Computed values

1. ordered Hf0.5Zr0.5O2 (space group Pc, no. 7), Sc_Hf-Y_Zr associate, polar orthorhombic phase, Hf and Zr in alternate (001) planes, charge 0, atom: Sc with 7 O at 2.08 to 2.26 Å, part of the defect: HSE06 ΔSCF on r²SCAN geometries (remark: such values missed their lab check, which had only other elements) Sc 2p core-level binding energy shift relative to substitutional Sc on the Hf site in charge state -1 0.05 eV
2. wurtzite GaN, Ge_Ga-Sc_Ga associate, charge +1, atom: Sc with 4 N at 2.05 to 2.10 Å, part of the defect: PBEsol ΔSCF on r²SCAN geometries (remark: such values missed their lab check, which had only other elements) Sc 2p core-level binding energy shift relative to substitutional Sc on the Ga site in charge state 0 0.49 eV